First-principles data

PdCuAsO (space group No. 129) | WC | density of states within about 0.2 eV of the Fermi level: 0.535 states/eV per atom